DFT results

PBEsol on HSE06 geometries predicts that the Ge-F pair (Ge_Si–F_i) in alpha-quartz silicon dioxide (charge 0, spin 1/2, about C1 symmetry, nucleus: O with 1 Si at 1.67 Å and 1 Ge at 1.97 Å, with the most spin) (remark: HSE06, which gave the structure, may spread the hole too far) has an isotropic part of the ¹⁷O hyperfine tensor of -28.8 MHz, an anisotropic part b of the ¹⁷O hyperfine interaction (A∥ = a_iso + 2b) of -97.1 MHz, a quadrupolar coupling constant χ of oxygen-17 of -8.14 MHz and an atomic spin population (Voronoi partitioning) of 0.602 electrons.